Calculated properties

1. the gas-phase ligand exchange TiH2Cl2 + BH3 → TiH3Cl + BH2Cl: ωB97X-D3(BJ) reacting Ti-Cl bond length in reactant 1 2.16 Å, first-reactant Mayer bond order for the Ti–Cl bond that undergoes reaction 1.14, q<sub>Hirshfeld</sub>(Ti) in the first reactant 0.48 e, B–H interatomic distance for the bond undergoing reaction in the second reactant 1.20 Å, Mayer bond index for the B-H bond that reacts in the second reactant 0.98, Hirshfeld charge of the boron atom in the second reactant 0.18 e
2. activated complex in the gas-phase protolytic reaction between TiCl<sub>2</sub>F<sub>2</sub> and HF that yields TiClF<sub>3</sub> and HCl, S = 0 pathway: ωB97X-D3(BJ) length of the breaking Ti–Cl bond 2.51 Å, MBO(Ti–Cl) for the breaking bond 0.60, length of the breaking H–F bond 1.18 Å, MBO(H–F) for the breaking bond 0.41, Ti-F distance (forming bond) 1.98 Å, MBO of the forming Ti–F bond 0.51
3. transition state of the gas-phase protolysis Ti(NH2)CpCl2 + NH3 → Ti(NH2)2CpCl + HCl, singlet pathway, elementary step 1 of 2: ωB97X-D3(BJ) d(Ti–Cl) for the bond broken by the reaction 4.25 Å, Ti-Cl Mayer bond order (bond broken by the reaction) 0.03, d(H–N) for the bond broken by the reaction 1.10 Å, H-N Mayer bond order (bond broken by the reaction) 0.72, distance between the Ti and N atoms that become bonded in the reaction 2.09 Å, Mayer bond order for the titanium–nitrogen bond established in the course of the reaction 0.76
4. ligand-exchange TS, Ti(CH<sub>3</sub>)Cl<sub>3</sub> + SiH<sub>3</sub>N(CH<sub>3</sub>)<sub>2</sub> → Ti(N(CH<sub>3</sub>)<sub>2</sub>)(CH<sub>3</sub>)Cl<sub>2</sub> + SiH<sub>3</sub>Cl, in the gas phase, S = 0 pathway: ωB97X-D3(BJ) length of the breaking Ti–Cl bond 2.63 Å, MBO(Ti–Cl) for the breaking bond 0.41, length of the breaking Si–N bond 2.29 Å, MBO(Si–N) for the breaking bond 0.33, Ti-N distance (forming bond) 1.95 Å, MBO of the forming Ti–N bond 0.83
5. reactant complex of the gas-phase abstraction Ti(N(CH3)2)2Cl2 + SiH3 → Ti(N(CH3)2)2Cl + SiH3Cl, 2S+1 = 2: ωB97X-D3(BJ) d(Ti–Cl) for the bond broken by the reaction 2.26 Å, Ti-Cl Mayer bond order (bond broken by the reaction) 1.02, distance between the Si and Cl atoms that become bonded in the reaction 3.25 Å, Mayer bond order for the silicon–chlorine bond established in the course of the reaction 0.04